Computed values

Compound	Case	Theory	Remark	Initial-state Zn 1s binding-energy shift (relative to its element's mean in the defect-free film) [eV]	Initial-state Zn 1s binding-energy shift (relative to the same atom without the defect) [eV]
a-InGaZnO4 at a low density of 5.24 g/cm³	Zn atom (bonded to 4 O; 3.08 Å from the defect) at interstitial H (charge +1; as a hydroxyl; nearest metals Ga at 2.4 Å, Ga at 2.5 Å, Zn at 2.9 Å, Zn at 3.1 Å and Ga at 3.2 Å)	DFT (r2SCAN)	not checked against measurements; a learned potential made the glass; without the cell's charged background, about 0.2 eV higher per unit of positive charge; with the core hole its sign may differ	0.01	0.01
a-In-Zn-O (cation ratio In:Zn = 1:1)	Zn atom (bonded to 4 O; 3.40 Å from the defect) at an O vacancy (charge +2; the missing O was bonded to 3 In and 2 Zn; nearest metals In at 2.0 Å, In at 2.4 Å, Zn at 2.5 Å, Zn at 2.7 Å and In at 2.7 Å)	DFT (r2SCAN)	not checked against measurements; a learned potential made the glass; without the cell's charged background, about 0.2 eV higher per unit of positive charge; with the core hole its sign may differ	0.18	0.23
amorphous multicomponent oxide with In, Ga and Zn cations in a mole ratio of 3:1:2	Zn atom (bonded to 4 O; to 5 O without the defect; 3.05 Å from the defect) at an O vacancy holding one H (charge +1; as H on metal; the missing O was bonded to 2 In and 2 Zn; nearest metals Zn at 1.9 Å, In at 2.1 Å, In at 2.9 Å, Zn at 3.1 Å and Ga at 3.1 Å)	DFT (r2SCAN)	not checked against measurements; a learned potential made the glass; without the cell's charged background, about 0.2 eV higher per unit of positive charge; with the core hole its sign may differ	0.34	0.32
amorphous multicomponent oxide with In, Ga and Zn cations in a mole ratio of 3:2:1	Zn atom (bonded to 5 O; 3.98 Å from the defect) at interstitial H (charge -1; as H on metal; nearest metals In at 1.7 Å, In at 2.0 Å, Ga at 2.6 Å, Ga at 2.7 Å and Ga at 3.5 Å)	DFT (r2SCAN)	not checked against measurements; a learned potential made the glass; usually not the lowest form at this charge; without the cell's charged background, about 0.2 eV higher per unit of positive charge; with the core hole its sign may differ	0.27	-0.02
a-In-Zn-O (cation ratio In:Zn = 1:3)	Zn atom (bonded to 4 O; 2.39 Å from the defect) at an O vacancy holding one H (charge +1; as H on metal; the missing O was bonded to 1 In and 3 Zn; nearest metals Zn at 1.9 Å, Zn at 2.0 Å, In at 2.3 Å, Zn at 2.4 Å and Zn at 3.1 Å)	DFT (r2SCAN)	not checked against measurements; a learned potential made the glass; without the cell's charged background, about 0.2 eV higher per unit of positive charge; with the core hole its sign may differ	0.48	0.62
amorphous multicomponent oxide with In, Ga and Zn cations in a mole ratio of 2:1:1	Zn atom (neighbours O at 1.92, 1.93, 2.01 and 2.02 Å; nearest metal Zn at 2.83 Å; 2.23 Å from the defect) at interstitial H (charge +1; as a hydroxyl; nearest metals Zn at 2.2 Å, Ga at 2.4 Å, Zn at 2.4 Å, In at 2.6 Å and In at 2.8 Å)	DFT (r2SCAN)	not checked against measurements; a learned potential made the glass; without the cell's charged background, about 0.2 eV higher per unit of positive charge; with the core hole its sign may differ	0.15	0.51
amorphous multicomponent oxide with In, Ga and Zn cations in a mole ratio of 1:3:2	Zn atom (bonded to 4 O; 2.50 Å from the defect) at interstitial H (charge +1; as a hydroxyl; nearest metals Zn at 2.5 Å, In at 2.7 Å, Zn at 2.8 Å, Ga at 3.0 Å and Zn at 3.0 Å)	DFT (r2SCAN)	not checked against measurements; a learned potential made the glass; without the cell's charged background, about 0.2 eV higher per unit of positive charge; with the core hole its sign may differ	0.21	0.38
amorphous Ga-Zn oxide (Ga:Zn = 1:1)	Zn atom (bonded to 4 O; 2.49 Å from the defect) at interstitial H (charge -1; as a hydroxyl; nearest metals Zn at 2.5 Å, Ga at 2.6 Å, Zn at 2.6 Å, Zn at 2.6 Å and Zn at 2.6 Å)	DFT (r2SCAN)	not checked against measurements; a learned potential made the glass; it may ionize in a larger cell; metals trap two of the electrons, and in HSE06 such forms are almost never as stable as charge +1; includes a lasting rearrangement of the glass; without the cell's charged background, about 0.2 eV higher per unit of positive charge; with the core hole its sign may differ	0.07	-0.02
amorphous multicomponent oxide with In, Ga and Zn cations in a mole ratio of 1:1:2	Zn atom (bonded to 5 O; 3.68 Å from the defect) at interstitial H (charge -1; as H on metal; nearest metals Zn at 1.7 Å, Zn at 1.7 Å, Zn at 2.7 Å, In at 2.9 Å and Zn at 3.0 Å)	DFT (r2SCAN)	not checked against measurements; a learned potential made the glass; usually not the lowest form at this charge; without the cell's charged background, about 0.2 eV higher per unit of positive charge; with the core hole its sign may differ	-0.03	-0.13
amorphous In-Ga-Zn oxide (In:Ga:Zn = 2:1:3)	Zn atom (bonded to 4 O; 3.58 Å from the defect) at an O vacancy holding one H (charge -1; as H on metal; the missing O was bonded to 1 In and 2 Zn; nearest metals Zn at 1.9 Å, Zn at 2.2 Å, In at 2.4 Å, In at 2.8 Å and Zn at 3.1 Å)	DFT (r2SCAN)	not checked against measurements; a learned potential made the glass; it may ionize in a larger cell; metals trap two of the electrons, and in HSE06 such forms are almost never as stable as charge +1; without the cell's charged background, about 0.2 eV higher per unit of positive charge; with the core hole its sign may differ	0.15	-0.14
amorphous multicomponent oxide with In, Ga and Zn cations in a mole ratio of 5:1:3	Zn atom (bonded to 5 O; 3.35 Å from the defect) at interstitial H (charge -1; as H on metal; nearest metals In at 1.8 Å, In at 2.1 Å, Zn at 2.3 Å, In at 3.2 Å and In at 3.3 Å)	DFT (r2SCAN)	not checked against measurements; a learned potential made the glass; usually not the lowest form at this charge; includes a lasting rearrangement of the glass; without the cell's charged background, about 0.2 eV higher per unit of positive charge; with the core hole its sign may differ	-0.23	-0.11
a-In-Zn-O (cation ratio In:Zn = 2:1)	Zn atom (bonded to 4 O; 2.29 Å from the defect) at interstitial H (charge +1; as a hydroxyl; nearest metals Zn at 2.3 Å, In at 2.6 Å, In at 2.7 Å, In at 2.8 Å and In at 2.8 Å)	DFT (r2SCAN)	not checked against measurements; a learned potential made the glass; without the cell's charged background, about 0.2 eV higher per unit of positive charge; with the core hole its sign may differ	0.23	0.13